First-principles data

[GGA-PBEsol] Sn3Ge5 [Cm]: mean atomic volume = 27 A^3/atom
[r²SCAN] Rb4H2O2BrCl [Pm]: mean atomic volume = 25 A^3/atom
[GFN1-xTB (tight binding)] TaIr7 [Fm-3m]: mean atomic volume = 15 A^3/atom
[MACE-MPA-0+D3(BJ) (machine-learned potential)] K2LiSb [F-43m]: mean atomic volume = 28 A^3/atom